tetragonal Bi2Ti2Sr2OF2 (100) surface in I4/mmm, #139, 4.1 Å slab by BEEF-vdW (remark: doubtful: the gap is so narrow that the bands may be crossed or inverted) → theoretical direct band gap 0.304 eV
Ta4FeCo in I422, neutral Co vacancy, 24-atom cell by HSE06 → DOS within ~0.4 eV of EF 0.762 states/eV per atom
orthorhombic HfSbTe (100) surface in Immm, #71, 3.8 Å slab by HSE06 → theoretical VBM–CBM gap 0.70 eV
tetragonal IrCuLaGe2 in I-4m2, #119, cobalt replacing iridium, 1 in every 5 substituted by r2SCAN+rVV10 → substitutional energy 0.38 eV
AuCoO2 in R-3m by HSE06 → theoretical max. energy gap near EF 1.429 eV, theoretical energy of the lowest unoccupied state relative to the highest occupied state 1.429 eV
Nb2TiC3 in C2/m by PBEsol → lowest optical-branch frequency at the BZ center (negative for an imaginary mode) 168.2 cm-1
EuBi2O4Cl in P4/mmm by BEEF-vdW → DOS within ~0.4 eV of EF 0.479 states/eV per atom, spin polarization around the Fermi energy 99.44 %, maximum spin magnetic moment on a single atom 6.020 Bohr magnetons
Ti13Nb3 in Amm2 by r2SCAN → DOS within ~0.4 eV of EF 1.304 states/eV per atom
HfTiSnS6 in Cm, neutral S vacancy (next to 1 Sn and 2 Ti), 27-atom cell by HSE06+D3(BJ) → theoretical max. energy gap near EF 0.543 eV, theoretical energy of the lowest unoccupied state relative to the highest occupied state 0.000 eV
Hf2Zr3CrN6 in P-3m1, V substituting for Hf, 1 in 6 by HSE12s → net μ_spin per cell 10.12 Bohr magnetons, maximum spin magnetic moment on a single atom 2.571 Bohr magnetons
tetragonal HgCuAgSiS4 (100) surface in I-4, #82, 8.3 Å slab by HSE06 → IP 6.23 eV
hexagonal In3Ni3Mg2 in P63/mcm, #193, cadmium replacing indium, 1 in every 12 substituted by mBEEF → DOS within ~0.4 eV of EF 0.396 states/eV per atom
tetragonal Au6Cu2TiZr3 in I4mm, #107 by PBEsol+DMFT → theoretical VBM–CBM gap 0.00 eV
trigonal Sn7Ge4Si in P3m1, #156, neutral native germanium interstitial, 36-atom host supercell, chemical potentials taken from the elemental phases by LDA (remark: doubtful: it includes the strain energy of another functional's geometry) → defect formation energy 1.62 eV
monoclinic CaSrO4 (010) surface in C2/m, #12, 9.5 Å slab by HISS (remark: doubtful: it includes the strain energy of another functional's geometry) → γ_surf 0.67 J/m²
ZrIr2Si in Cmcm, (001) surface, 10.3 Å film by PBEsol → theoretical VBM–CBM gap 0.00 eV
orthorhombic ZnCd2Mg2S5 (100) surface in Imm2, #44, 4.0 Å slab by HSE12s+SOC → theoretical direct band gap 3.636 eV
tetragonal SnCd4Se5 (100) surface in I4/mmm, #139, 8.0 Å slab by r2SCAN → electron affinity (EA) 4.05 eV
Ni4Pt2Co3, (100) thin film, approximately 11 Å thick, indexed in the ordered unit cell, with Ru on the outermost Ni sites by HSE06 → theoretical VBM–CBM gap 0.00 eV
tetragonal CdSiN2 (110) surface in I-42d, #122, 10.1 Å slab by r2SCAN → IP 5.71 eV
rhombohedral Ir4Sb4Te3S in R3, #146 by r2SCAN → hole conductivity effective mass (directional harmonic mean) 0.309 m₀, enthalpy of mixing ΔH_mix from the P213 end members IrSbTe and IrSbS 46.86 meV atom⁻¹
Zr2TiN2 in C2/m by PBEsol → DOS within ~0.2 eV of EF 0.441 states/eV per atom, G_Hill 118.4 GPa, Young's modulus (Voigt–Reuss–Hill average) 297.8 GPa, Poisson's ratio (Voigt–Reuss–Hill average) 0.258, longitudinal sound velocity vl (polycrystalline) 7.476 km/s, vt (polycrystal) 4.270 km/s
tetragonal Zn5Ag4 (100) surface in I4/mmm, #139, 4.1 Å slab by LDA → DOS within ~0.2 eV of EF 0.413 states/eV per atom
tetragonal Ag8Y in I4/mmm, #139 by HISS → DOS within ~0.2 eV of EF 0.310 states/eV per atom